Simulation summary

SiOC(CF3)(CHC(CF3)(O))* on Rh(111) by rev-vdW-DF2 (remark: this method missed its lab check) -> formation energy with gas-phase H2O, CH4, SiH4, HF and H2 molecules as reference 6.50 eV
reactant complex of the gas-phase protolysis WH2Cp2 + HCl → WH2CpCl + CpH, calculated as a singlet by PBE0-D3(BJ)//ωB97X-D3(BJ) (remark: not checked against measurements) -> enthalpy relative to the separated reactants at 298 K -38.9 kJ/mol
gas-phase dissociative electron attachment e⁻ + Fe(acac)2 → Fe(acac)⁻ + acac, acac: acetylacetonato by B2GP-PLYP-D3(BJ)//ωB97X-D3(BJ) (remark: not checked against measurements) -> thermochemical reaction threshold ΔE(0 K) 4.50 eV
dissociative electron capture by gaseous SiCl2 to give SiCl + Cl⁻ by B2GP-PLYP-D3(BJ)//ωB97X-D3(BJ) (remark: not checked against measurements) -> thermochemical reaction threshold ΔE(0 K) 0.87 eV